{"formula": "amorphous In-Ga oxide (In:Ga = 1:2)", "case": "In atom (bonded to 5 O at 2.07 to 2.23 Å), defect-free, quenched sample 4", "xc": "HSE06 on r²SCAN geometries", "remark": "such values missed their lab check, which had only other elements; a learned potential made the glass", "¹¹⁵In NQCC (C_Q) [MHz]": -219}
{"formula": "HfZrO4", "sg": "Pc", "case": "Ti on Hf's site next to interstitial H, polar orthorhombic phase, Hf and Zr in alternate (001) planes, charge -3, spin 1, about C1 symmetry, nucleus: Zr with 7 O at 2.07 to 2.34 Å, 3.4 Å from the atom with the most spin", "xc": "r²SCAN on HSE06 geometries", "remark": "hardly checked against measurements for such a metal; the isotropic part is numerically unsure by about 3 MHz; the isotropic part lacks core polarization; in a test radical the isotropic part was over 25% off the all-electron value", "a_iso(⁹¹Zr) [MHz]": 2.72}
{"formula": "oxygen vacancy near the a-Al₂O₃/a-SiO₂ interface", "case": "6.1 Å into the amorphous SiO2 from interface 1, total charge 0, reaction: among the atoms of Si-Si + a free H atom, a step that forms Si-H", "xc": "HISS", "remark": "one path at one site in one model; not checked against measurements", "E_init relative to the isolated neutral site and a free H atom [eV]": 0.01, "E_FS relative to neutral site + free H atom [eV]": -3.54}
{"formula": "InGaZnO₄ (amorphous, surface OH: 6.9 nm⁻²)", "case": "gain peak (mostly the O-H stretch of weakly hydrogen-bonded OH bonded to two Zn) in the infrared difference spectrum (after less before, reacting groups only, field normal to the surface, 20 cm-1 line width) of the step O-H* + HfCl4 → O-HfCl3* + HCl, slab model with a cell area of 1.2 nm²", "xc": "r²SCAN+rVV10", "remark": "not checked against measurements; one small patch, and a learned potential made the glass; the product may have lower forms", "IR intensity increase ΔI per cell, as one line of the same peak height [km/mol]": 57}
{"formula": "hydroxylated (1̄11)-oriented monoclinic HfO₂ surface with 2.3 × 10¹⁴ terminal and 2.3 × 10¹⁴ bridging OH per cm²", "case": "band of the symmetric Hf-O stretch of OH bonded to two Hf (mixed with the bend of OH bonded to two Hf; one mode per cell) at the reacting site after the step OH* + MeSO3H → O3SMe* + H2O, slab model with a cell area of 1.3 nm²", "xc": "PBEsol", "remark": "not checked against measurements; the product may have lower forms; less sure, as it couples to atoms that were held; rough, from few k-points", "integrated IR absorption intensity per cell, summed over both in-plane polarisations [km/mol]": 37}
{"formula": "gas-phase ligand exchange Rh(EtCp)(cod) + Al(CH3)3 → Rh(CH3)(cod) + Al(EtCp)(CH3)2", "case": "cod: 1,5-cyclooctadiene", "xc": "transition-state theory with Eckart tunneling on ωB97M-V//ωB97X-D3(BJ)", "remark": "not checked against measurements", "log10(k_∞/k_coll) at 100 °C": -21.0, "log10(k_∞/k_coll) at 200 °C": -16.3, "log10(k_∞/k_coll) at 300 °C": -14.1, "log10(k_∞/k_coll) at 400 °C": -12.9}
{"formula": "α-cristobalite SiO₂(101) bearing 4.9 Si-H bonds per nm²", "case": "surface Si atom (bonded to H and 2 O, and to O of the adsorbate; 0.4 Å above the adsorbate-free surface's top heavy atom) beside adsorbed atomic O, surface coverage 0.61 nm⁻²", "xc": "r²SCAN+rVV10", "remark": "at best metastable, as a reacted form is lower; a bond of the surface opens", "bonded Si–H distance [Å]": 1.47, "bonded Si–O distance [Å]": 1.61, "distance from surface Si to the bonded O atom of the adsorbate [Å]": 1.67}
{"formula": "gaseous GeMe(OH)2", "case": "name: dihydroxo(methyl)germanium", "xc": "binary-encounter-Bethe (BEB) theory on Hartree-Fock orbitals with an ωB97M-V threshold", "remark": "this method missed its lab check", "total electron ionization (EI) cross-section maximum [Å²]": 9.39}
{"formula": "breakdown of CHC(C)CC already adsorbed on Al/Ru-terminated RuAl(110) into CCCC* and CH*", "xc": "harmonic transition-state theory on r²SCAN+rVV10//rev-vdW-DF2", "remark": "the same calculation in rev-vdW-DF2 missed its lab check on barriers; the slab's lower magnetic state isn't used", "log10 of the rate constant of the forward reaction in s⁻¹ at 200 °C": 9.8, "log10 of the rate constant of the forward reaction in s⁻¹ at 300 °C": 10.5, "log10 of the rate constant of the forward reaction in s⁻¹ at 400 °C": 10.9, "log10 k_b (s⁻¹ per site, unit coverages) at 300 °C": 0.7}
{"formula": "beta-Ga₂O₃", "case": "Hf–Li defect pair (Hf_{Ga}–Li_{Ga}), most favourable atomic arrangement for each defect charge", "xc": "HSE06", "remark": "the supercell may bias an open shell's anisotropy; not checked against measurements", "algebraically smallest eigenvalue of P_ij, the elastic dipole tensor, in the +1 charge state with E_F at the valence-band edge (positive if the crystal expands) [eV]": 9.3, "second-largest principal value of the elastic dipole tensor P_ij at q = +1 with the Fermi level at the valence band edge (positive sign for expansion) [eV]": 11.9, "largest eigenvalue of the defect force-dipole tensor at charge +1, with the Fermi level at the valence band edge (positive when the defect expands the lattice) [eV]": 13.2}
{"formula": "C", "sg": "No. 227", "case": "substitutional Pd dopant (Pd_{C}), charge +1, spin 1/2, about C3v symmetry, nucleus: C with 4 C at 1.52 to 1.55 Å, 5.44 Å from the atom with the most spin, mean of 3 alike", "xc": "HSE06", "smallest-magnitude principal value of the ¹³C hyperfine tensor [MHz]": 6.05, "intermediate-magnitude principal value of the ¹³C hyperfine tensor [MHz]": 6.18, "largest-magnitude principal component of the carbon-13 HFC tensor [MHz]": 9.11, "core-polarization correction to the ¹³C Fermi-contact hyperfine coupling [MHz]": -0.82}
{"formula": "zinc-blende AlAs", "case": "Ti replacing Al (Ti_{Al}), spin magnetic moments of 0 and 1 μB in charge states +1 and 0, respectively", "xc": "DD-r²SCAN", "remark": "such values missed their lab check", "photon energy of vertical emission on electron capture at charge +1, if radiative [eV]": 1.35, "E_opt (vertical), electron photoionization to the conduction band from charge 0 [eV]": 1.71, "vertical emission energy for radiative capture of a hole by the defect in charge state 0 [eV]": 0.64, "E_opt (vertical), hole photoionization to the valence band from charge +1 [eV]": 1.00}